amorphous HfO2 with 6.7 OH per nm², reaction C2F3O2* + H2O → CF3COOH + OH* at a full inhibitor layer of CF3COOH (bound by CF3COOH + OH* → C2O2F3* + H2O; 4.2 per nm²), 1.19 nm² cell, gas at 10 Pa
functional: transition-state theory on optB88-vdW//r2SCAN+rVV10
remark: r2SCAN+rVV10 missed its lab check on layers' densities and losses; a higher saddle may lie on the way; one patch of a glass that a learned potential made
Arrhenius activation energy for reaction from the adsorbed state (250 °C): 1.53 eV
base-10 logarithm of the unimolecular rate constant from the adsorbed state in s⁻¹ at 250 °C: -2.1
log10 of the backward rate constant (s⁻¹) at 250 °C: 11.6
base-10 logarithm of the reactive sticking coefficient, 250 °C: -8.4

OCH3-terminated α-cristobalite SiO2(101) (4.9 OCH3/nm²), HfCl4 adsorbed, supercell area of 1.63 nm²
functional: r2SCAN+rVV10
shortest hafnium–oxygen distance, from the molecule to the surface: 2.28 Å
maximum relative elongation of the molecule's Hf–Cl bonds on adsorption: 4 %
net Bader charge of the adsorbed molecule: -0.06 e

clean copper (111) surface, reaction [C4H2S]H* + RuO4 → [C4H2S]ORuO2(OH)* at a full inhibitor layer of thiophene (bound by thiophene → C4H3S* + ½ H2; 4.7 per nm²), in-plane cell area 1.48 nm², pressure of the gas 10 Pa
functional: transition-state theory on r2SCAN+rVV10
remark: not checked against measurements; the adsorbed precursor is ionized, so this holds only at about one per cell; with estimated vibrations
log₁₀ of the net reaction rate per surface site (s⁻¹) at 150 °C, side reactions ignored: 3.3
log₁₀ of the net reaction rate per surface site (s⁻¹) at 250 °C, side reactions ignored: 2.8
log₁₀ of the net reaction rate per surface site (s⁻¹) at 350 °C, side reactions ignored: 2.4

clean ruthenium (0001) surface, reaction 2 PC8H18O3* → P2C16H34O5* + H2O* at a full inhibitor layer of octylphosphonic acid (bound by OctPO3H2 → PC8H18O3* + ½ H2; 5.7 per nm²), supercell area of 1.57 nm²
functional: optB88-vdW//r2SCAN+rVV10
remark: r2SCAN+rVV10 missed its lab check on layers' densities and losses; the reference surface relaxed to a lower form
activation energy (E_act): 1.69 eV

bare TiN(100) slab, reaction Ru(EtCp)(NC4H4) → C11H12NRu* + H* (by C-H scission, on the surface's metal atoms; Ru(EtCp)(NC4H4) = (ethylcyclopentadienyl)(pyrrolyl)ruthenium) at a full inhibitor layer of aniline (bound by aniline → C6H6N* + ½ H2; 4.5 per nm²), less one molecule per cell,, supercell area of 1.78 nm²
functional: r2SCAN+rVV10
dTS(C–H), reacting atoms: 1.41 Å
dTS(H–Ti), reacting atoms: 2.59 Å
dTS(C–Ti), reacting atoms: 2.41 Å

clean tungsten (110) surface, reaction Hf(NMe2)4 → C8H23HfN4* + H* (by C-H scission; Hf(NMe2)4 = tetrakis(dimethylamido)hafnium) at a full inhibitor layer of FC6H4NH2 (bound by FC6H4NH2 → C6H5NF* + ½ H2; 2.7 per nm²), less one molecule per cell,, in-plane cell area 1.48 nm², pressure of the gas 10 Pa
functional: transition-state theory on rev-vdW-DF2//r2SCAN+rVV10
remark: not checked against measurements; assumes that the H is carried off; with estimated vibrations
log₁₀ of the net reaction rate per surface site (s⁻¹) at 150 °C, side reactions ignored: 2.4
log₁₀ of the net reaction rate per surface site (s⁻¹) at 250 °C, side reactions ignored: 0.6
log₁₀ of the net reaction rate per surface site (s⁻¹) at 350 °C, side reactions ignored: -0.5